{"compound": "Au1 Cd1 Cl1 Se1", "space_group": "#12", "method": "hybrid DFT (HSE06)", "theoretical band gap [eV]": 1.55}
{"compound": "C2 Co1 La1", "space_group": "#38", "method": "linear response in PBEsol", "electron-phonon coupling λ": 0.25}
{"compound": "LiGaGe-type LiZnSb", "method": "HSE06, on the structure from r²SCAN+rVV10, of the electrons alone, at long wavelengths", "birefringence in HSE06": 0.127, "refractive index in HSE06": 3.692}
{"compound": "Hg4TaCl6", "space_group": "P-31m", "method": "r²SCAN+rVV10", "energy of formation [eV/atom]": -1.02}
{"compound": "Bi1 O2 Tl1", "space_group": "#15", "method": "DFT (r2SCAN)", "electronic permittivity": 5.24, "lowest optical vibration at Γ [cm⁻¹]": 50, "highest vibration at Γ, with the longitudinal shift [cm⁻¹]": 581, "mean frequency of the polar vibrations [cm⁻¹]": 127}
{"compound": "Ca1 O6 Pb2 Te1", "space_group": "#148", "method": "DFT (r2SCAN)", "energy of formation [eV/atom]": -1.73}
{"compound": "Ag1 Li2 Sb1", "space_group": "#216", "method": "DFT (r2SCAN)", "mean electron mass [m_e]": 0.15}
{"compound": "F3 H2 O1", "space_group": "#5", "method": "r²SCAN+rVV10", "density [g/cm³]": 2.04, "energy above competing phases [meV/atom]": 8, "cohesive energy [eV/atom]": 2.85}
{"compound": "RaHgTeS", "space_group": "P63mc", "method": "r²SCAN with independent particles and vdW-DF-cx's gap", "electronic permittivity by independent particles": 9.86, "spread of the onset of absorption between polarisations [eV]": 0.35}
{"compound": "F3 N1 Rb2 Ti1", "space_group": "#44", "method": "DFT (r2SCAN)", "electronic permittivity by r2SCAN": 2.72}
{"compound": "Ge4 K2 Lu3 Zn6", "space_group": "#164", "method": "PBEsol, from the Fermi surface", "mean plasma frequency [eV]": 3.11}
{"compound": "C4 N4 Se4 Sr1 Zn1", "space_group": "#120", "method": "DFT (r2SCAN)", "energy of formation [eV/atom]": -0.08}
{"compound": "F1 H4 K1 Na4", "space_group": "#87", "method": "the Bethe-Salpeter equation (on r²SCAN's bands)", "binding energy of the lowest singlet exciton by the Bethe-Salpeter equation [eV]": 1.422, "height of the first bright exciton above the lowest singlet [meV]": 0.000, "separation of the lowest singlet from the first that isn't dark [meV]": 0.000, "total oscillator strength of the first bright exciton [per nm³]": 9.13, "best-polarised oscillator strength of the first bright exciton [per nm³]": 27.4, "height of the lowest singlet exciton above the lowest triplet [meV]": 580.5}
{"compound": "KYGe4", "space_group": "P-3m1", "method": "DFT (r2SCAN)", "density [g/cm³]": 4.69, "cohesive energy [eV/atom]": 3.84, "states at Fermi level [per eV per atom]": 0.107}
{"compound": "O6 Pt3 Zn1", "space_group": "#65", "method": "hybrid DFT (HSE06)", "theoretical least direct gap [eV]": 1.28}
{"compound": "In2 Se5", "space_group": "#87", "method": "DFT (r2SCAN)", "energy of formation [eV/atom]": -0.44}